First-principles data

formula & symmetry & method & fully spin-polarised energy range at the top of the valence band [eV] & spin splitting between the conduction band edges [eV] \\
\hline
Na$_2$Cu(SeO$_4$)$_2$ & #2 & r²SCAN+U & 0.35 & 1.41 \\
Tl$_2$GaCrF$_6$ & #59 & r²SCAN+U & 0.04 & 0.24 \\
Ag$_3$FeF$_7$ & #8 & r²SCAN+U & 0.31 & 1.95 \\
SrCa$_2$VF$_8$ & #10 & r²SCAN+U & 4.94 & 0.19 \\
Ca$_3$Co$_2$Si$_4$O$_{14}$ & #15 & r²SCAN+U & 0.32 & 0.14 \\
Ni2Mn3Fe(PO4)6 & P1 & r²SCAN+U & 0.84 & 0.38 \\
Cs$_2$AcPu$_2$O$_7$ & #139 & r²SCAN+U & 1.33 & 1.64 \\
AcPaMoO$_6$ & #7 & r²SCAN & 2.23 & 0.50 \\
LiCuP$_3$O$_9$ & #2 & r²SCAN+U & 0.02 & 3.14 \\
Mn5Cr3O16 & Cm & r²SCAN+U & 1.08 & 1.48 \\
NaUBrCl4 & C2/m & r²SCAN+U & 1.08 & 0.97 \\
LaCrTaO$_6$ & #163 & r²SCAN+U & 0.81 & 1.69 \\
LaAl4Am3O12 & C2 & r²SCAN & 0.02 & 0.27 \\
TlPbMnCl$_6$ & #1 & r²SCAN+U+rVV10 & 0.21 & 2.40 \\
Cu$_2$Mn$_2$O$_7$ & #43 & r²SCAN+U & 0.49 & 1.27 \\
LiUCl$_4$ & #88 & r²SCAN+U & 2.78 & 0.83 \\